First-principles data

Formula & System & Method & Remark & Result \\
\hline
Nb on Hf's site near the interface of monoclinic HfO2(001) on amorphous SiO2 & depth 1.0 Å into m-HfO2 measured from interface 2, 7 O neighbours & r2SCAN meta-GGA & one site in one model; the same calculation in HSE06 missed its lab check & U_eff (q = 0) 0.85 eV \\
interstitial C near the interface of SiO2 on 4H-SiC(1-100) & 0.6 Å into the amorphous SiO2 from interface 2, bonded to 1 C + 1 O at charge +2, bonded to 1 C + 2 Si at charge -2 & HSE06 hybrid DFT & one site in one model; not converged with the cell's size; this method missed its lab check & U_eff (q = -1) 0.45 eV \\
interstitial Ga near the interface of amorphous Al2O3 on amorphous InGaZn4O7 & 4.7 Å into the amorphous Al2O3 from interface 1, bonded to 5 O at charge +3, bonded to 1 Al + 2 O at charge +1 & r2SCAN meta-GGA & one site in one model; not converged with the cell's size; the same calculation in HSE06 missed its lab check & U_eff (q = +2) -1.23 eV \\
interstitial O near the a-ZrO2/a-Al2O3 interface & 2.6 Å from interface 2 in a-Al2O3, coordinated by 2 Al and 1 O in the +2 charge state and by 3 Al in the -2 charge state & HSE06 hybrid DFT & one site in one model; this method missed its lab check & U_eff (q = +1) -0.67 eV \\
Al_Si defect near the interface of SiO2 with the polar faces of Al0.25Ga0.75N & a-SiO2, 2.4 Å from interface 1 on metal-polar Al0.25Ga0.75N(0001), site with 4 O neighbours & HSE06 hybrid DFT & one site in one model; involves a charge at which the stack's own anions bond to each other; this method missed its lab check & U_eff (q = 0) 0.18 eV \\
interstitial O near the a-SiO2/a-InGaZnO4 interface & depth of 1.8 Å in amorphous SiO2 from interface 1, 2 Si neighbor(s) in charge state +2, 2 Si neighbor(s) in charge state -2 & TASK & one site in one model; includes a wider rearrangement of the stack; the defect moves or rebonds away from this site; not converged with the cell's size; the same calculation in HSE06 missed its lab check & U_eff (q = 0) 1.14 eV \\
Si vacancy defect near the (001) Si/Al2O3 interface & 4.6 Å into the Si from interface 2, the lower (001) face of Si against Al2O3, at a site bonded to 4 Si & TASK & one site in one model; a nearby site is lower; a lower state of another sort isn't counted; not converged with the cell's size; the same calculation in HSE06 missed its lab check & U_eff (q = -1) -0.35 eV \\
one C atom replacing Si in the vicinity of the Al2O3/4H-SiC(0001) interface & 4H-SiC(000-1)/Al2O3, C face, interface 2, 0.6 Å inside the SiC, site coordination 4 C & HISS & one site in one model; includes a wider rearrangement of the stack; the same calculation in HSE06 missed its lab check & U_eff (q = +1) 0.30 eV; U_eff (q = 0) -0.21 eV \\
missing O atom near the interface of a HfO2 film on GaAs(110) & 0.8 Å into the amorphous HfO2 from interface 1, the upper (110) face of GaAs against HfO2, at a site bonded to 1 Ga + 2 Hf & HSE06 hybrid DFT & one site in one model; a lower structure may be missing; this method missed its lab check & U_eff (q = +1) -0.11 eV \\
N_i point defect near the SiO2-on-Si3N4 interface & 1.2 Å from interface 1 in a-SiO2, bonded to 1 N for q = +3 and to 3 Si for q = -3 & HISS & one site in one model; includes a wider rearrangement of the stack; the defect moves or rebonds away from this site; not converged with the cell's size; its depth differs with its charge; the same calculation in HSE06 missed its lab check & U_eff (q = -2) -1.99 eV \\
an As vacancy near the interface of Al2O3 on As-terminated GaAs(001) & 9.4 Å into the GaAs from interface 1, the upper As-terminated (001) face of GaAs against Al2O3, at a site bonded to 4 Ga & TASK & one site in one model; the defect moves or rebonds away from this site; not converged with the cell's size; the same calculation in HSE06 missed its lab check & U_eff (q = -1) 1.15 eV; U_eff (q = -2) -0.92 eV \\
O interstitial near the Si2N2O–Si(001) interface & depth of 4.4 Å in amorphous Si2N2O from interface 1, 2 Si neighbor(s) in charge state 0, 3 Si neighbor(s) in charge state -2 & r2SCAN meta-GGA & one site in one model; includes a wider rearrangement of the stack; not converged with the cell's size; the same calculation in HSE06 missed its lab check & U_eff (q = -1) -2.11 eV \\
gallium vacancy in the vicinity of the interface between a pseudomorphic In0.5Ga0.5As layer and InP(001) & 8.1 Å inside the In0.5Ga0.5As layer from interface no. 1, 4-fold As coordination & TASK & one site in one model; the defect moves or rebonds away from this site; not converged with the cell's size; a broken-symmetry spin state; the same calculation in HSE06 missed its lab check & U_eff (q = 0) -0.61 eV \\
O interstitial in amorphous In-Ga-Zn-O (In:Ga:Zn = 2:1:2) & at a site where it rests at charge 0 as a peroxide ion, with O bonded to Ga at 1.93 Å, In at 2.32 Å, In at 2.50 Å, and O bonded to Ga at 1.99 Å, Zn at 2.05 Å & HISS & a learned potential made the glass; not checked against measurements, and a related check on crystals missed; a single hole may be bound too weakly; one site in one model; includes a lasting rearrangement of the glass & U_eff -1.24 eV \\
H interstitial near the HfO2–Ge(001) interface & 0.1 Å into the Ge from interface 2, the lower (001) face of Ge against HfO2, bonded to 1 O at charge +1, bonded to 1 O at charge -1 & TASK & one site in one model; includes a wider rearrangement of the stack; the H stays a proton, with its electrons on the stack's own atoms; its depth differs with its charge; the same calculation in HSE06 missed its lab check & U_eff (q = 0) -2.30 eV \\
nitrogen vacancy (V_N) in the vicinity of the Si3N4/Si(001) interface & d = 0.5 Å into Si from interface 2, 3 bonded Si neighbours & r2SCAN meta-GGA & one site in one model; the carrier is trapped on other atoms nearby; its rebonding leaves an atom further out short of a bond; not converged with the cell's size; the same calculation in HSE06 missed its lab check & U_eff (q = 0) 0.43 eV \\
near-interfacial H_i defect in the SiO2-on-Si(001) structure (model #2) & depth of 3.9 Å in amorphous SiO2 from interface 1, 1 H neighbor(s) in charge state +1, 1 H neighbor(s) in charge state -1 & HSE06 hybrid DFT & one site in one model; its rebonding leaves an atom further out short of a bond; the defect moves or rebonds away from this site; this method missed its lab check & U_eff (q = 0) 0.67 eV \\
interstitial oxygen close to the interface between Al2O3 and Al0.25Ga0.75N(0001) & 5.9 Å into the Al0.25Ga0.75N from interface 1, the Ga face, (0001), of Al0.25Ga0.75N against Al2O3, bonded to 1 Al + 3 Ga at charge +2, bonded to 1 Al + 2 Ga at charge -2 & HISS & one site in one model; its depth differs with its charge; the same calculation in HSE06 missed its lab check & U_eff (q = -1) -1.00 eV \\
substitutional Zn on an Hf site near the amorphous HfO2/amorphous In3GaZn2O8 interface & site in the amorphous In3GaZn2O8 film, 0.1 Å off interface 1, CN = 6 (O) & HISS & one site in one model; involves a charge at which the stack's own anions bond to each other; the same calculation in HSE06 missed its lab check & U_eff (q = -1) -0.95 eV \\
substitutional N on an O site near the amorphous Al2O3/amorphous InGa3Zn2O8 interface & z = 6.3 Å into a-InGa3Zn2O8 (z = 0 at interface 1), bonding neighbors: 1 Ga, 2 In, 1 Zn & HSE06 hybrid DFT & one site in one model; includes a wider rearrangement of the stack; a lower state of another sort isn't counted; not converged with the cell's size; an unsure charge correction; this method missed its lab check & U_eff (q = +4) -0.08 eV \\
near-interface oxygen vacancy in a-La2O3/a-SiO2 & site in the amorphous La2O3 film, 4.9 Å off interface 1, CN = 4 (La) & TASK & one site in one model; includes a wider rearrangement of the stack; not converged with the cell's size; a lower structure may be missing; the same calculation in HSE06 missed its lab check & U_eff (q = +1) 0.12 eV \\
interstitial Cl near the a-HfO2/a-InGaZn4O7 interface & 3.2 Å into the amorphous InGaZn4O7 from interface 2, bonded to 3 Hf + 1 In + 1 Zn at charge +3, bonded to 2 Zn at charge -1 & HSE06 hybrid DFT & one site in one model; includes a wider rearrangement of the stack; involves a charge at which the stack's own anions bond to each other; not converged with the cell's size; its depth differs with its charge; this method missed its lab check & U_eff (q = +2) 0.33 eV; U_eff (q = +1) 0.70 eV \\
interstitial H near the interface of Si3N4 on GaN(1-100) & 5.8 Å into the GaN from interface 2, bonded to 1 Ga + 1 N at charge +1, bonded to 3 Ga at charge -1 & r2SCAN meta-GGA & one site in one model; the H stays a proton, with its electrons on the stack's own atoms; the same calculation in HSE06 missed its lab check & U_eff (q = 0) -1.34 eV \\
vacant oxygen site near the boundary between (11-20)-oriented ZnO and its amorphous Al2O3 overlayer & ZnO side of interface 1, d = 0.5 Å, NN = 1 Al + 3 Zn & TASK & one site in one model; the same calculation in HSE06 missed its lab check & U_eff (q = +1) -0.51 eV \\
gallium vacancy in the vicinity of the interface between a pseudomorphic Al0.25Ga0.75N layer and GaN(0001) & interface 1: Ga-polar GaN(0001) against Al0.25Ga0.75N, site 6.2 Å into GaN with 4 N neighbours & HSE06 hybrid DFT & one site in one model; this method missed its lab check & U_eff (q = -1) 0.43 eV; U_eff (q = -2) 0.41 eV \\
interstitial O near the a-Al2O3/a-In3GaZn2O8 interface & site 2.8 Å into a-In3GaZn2O8 as measured from interface 1, bonding partners 1 In + 1 O + 1 Zn and 1 Al + 2 In + 1 Zn in charge states +2 and -2, respectively & TASK & one site in one model; not converged with the cell's size; its depth differs with its charge; the same calculation in HSE06 missed its lab check & U_eff (q = 0) 0.71 eV; U_eff (q = -1) -1.29 eV \\
a-InGaZnO4:O_i & at a site where it rests at charge 0 as a peroxide ion, with O bonded to Ga at 1.86 Å, Ga at 2.25 Å, and O bonded to Zn at 1.92 Å & HISS & a learned potential made the glass; not checked against measurements, and a related check on crystals missed; a single hole may be bound too weakly; one site in one model; includes a lasting rearrangement of the glass & U_eff -0.28 eV \\
interstitial O near the interface of amorphous Al2O3 on β-Ga2O3(-201) & 3.1 Å into the amorphous Al2O3 from interface 1, bonded to 2 Al + 1 O at charge +2, bonded to 3 Al at charge -2 & HSE06 hybrid DFT & one site in one model; its depth differs with its charge; this method missed its lab check & U_eff (q = +1) 1.11 eV; U_eff (q = 0) 1.12 eV; U_eff (q = -1) -0.74 eV \\
interstitial O near the interface of Al2O3 on cation-terminated In0.5Ga0.5As(001) & 0.7 Å into the In0.5Ga0.5As from interface 2, the lower cation-terminated (001) face of In0.5Ga0.5As against Al2O3, bonded to 1 As + 1 In at charge +2, bonded to 1 Al + 1 Ga + 1 In at charge -2 & HISS & one site in one model; includes a wider rearrangement of the stack; the defect moves or rebonds away from this site; not converged with the cell's size; a charge may be bound only by the small cell; its depth differs with its charge; the same calculation in HSE06 missed its lab check & U_eff (q = -1) -0.96 eV \\
a Ga vacancy near the interface of pseudomorphic Al0.5Ga0.5N on GaN(0001) & 1.0 Å into the GaN from interface 1, the Ga face, (0001), of GaN against Al0.5Ga0.5N, at a site bonded to 4 N & HISS & one site in one model; a broken-symmetry spin state; the same calculation in HSE06 missed its lab check & U_eff (q = 0) 0.53 eV \\
Si vacancy defect near the (001) Si/HfO2 interface & 0.3 Å into the Si from interface 2, the lower (001) face of Si against HfO2, at a site bonded to 2 O + 2 Si & HSE06 hybrid DFT & one site in one model; includes a wider rearrangement of the stack; not converged with the cell's size; this method missed its lab check & U_eff (q = -1) 0.00 eV; U_eff (q = -2) 0.82 eV \\
an O vacancy near the interface of amorphous SiO2 on β-Ga2O3(-201) & 3.0 Å into the β-Ga2O3 from interface 2, at a site bonded to 4 Ga & HISS & one site in one model; the same calculation in HSE06 missed its lab check & U_eff (q = 0) 1.84 eV \\